Simulation summary

YbAmO4 (R-3m) | DFT-r2SCAN | states at the Fermi level per eV per atom of its element (Yb 5d): 0.013 | states at the Fermi level per eV per atom of its element (Yb 4f): 0.065 | states at the Fermi level per eV per atom of its element (Am 6d): 0.012 | states at the Fermi level per eV per atom of its element (Am 5f): 0.86 | states at the Fermi level per eV per atom of its element (O 2p): 0.16
Sn5Cu6Ca3 (#71) | DFT-r2SCAN | states at the Fermi level per eV per atom of its element (Ca 3d): 0.36 | states at the Fermi level per eV per atom of its element (Cu 3d): 0.12 | states at the Fermi level per eV per atom of its element (Sn 5s): 0.046 | states at the Fermi level per eV per atom of its element (Sn 5p): 0.49
InSn2Te4 (I-42d) | r2SCAN+rVV10 | states at the Fermi level per eV per atom of its element (In 5s): 0.023 | states at the Fermi level per eV per atom of its element (In 5p): 0.035 | states at the Fermi level per eV per atom of its element (Sn 5s): 0.23 | states at the Fermi level per eV per atom of its element (Sn 5p): 0.080 | states at the Fermi level per eV per atom of its element (Te 5s): 0.007 | states at the Fermi level per eV per atom of its element (Te 5p): 0.31
ZnPt2Ba2 (#71) | DFT-r2SCAN | states at the Fermi level per eV per atom of its element (Ba 5d): 0.72 | states at the Fermi level per eV per atom of its element (Pt 5d): 0.19 | states at the Fermi level per eV per atom of its element (Zn 3d): 0.009